First-principles data

Q: What does r²SCAN give for an In atom (neighbours O at 2.15, 2.15, 2.19, 2.19, 2.23 and 2.24 Å; nearest metal Ga at 2.96 Å; 4.83 Å from the defect) at an O vacancy (charge +1; the missing O was bonded to 1 In, 1 Ga and 1 Zn; nearest metals Ga at 1.7 Å, Zn at 2.1 Å, In at 2.2 Å, Zn at 2.8 Å and Zn at 3.0 Å) in InGaZnO$_4$ (amorphous) (remark: not checked against measurements; a learned potential made the glass; this method's Ga and In couplings were 30 to 70% too small in two measured radicals; the isotropic part lacks core polarization; this form is never the stable one in HSE06)?
A: The isotropic hyperfine parameter a for In-115 is 38.6 MHz, the principal hyperfine parameter A$_{ii}$ of ¹¹⁵In (smallest in magnitude) is 37.2 MHz, the intermediate-magnitude principal value of the ¹¹⁵In hyperfine tensor is 37.4 MHz and the ¹¹⁵In hyperfine coupling tensor principal component (largest in magnitude) is 41.1 MHz.